Simulation summary

r2SCAN+rVV10 gives a 6-atom Sn cluster on Si(100)-(2×1), with one H on each dimer atom (lowest form found, unreacted with the surface) (remark: this method missed its lab check; rests on an intact structure that is metastable against reacting with the surface) a fragmentation energy into adsorbed clusters of 3 and 3 atoms of 3.84 eV.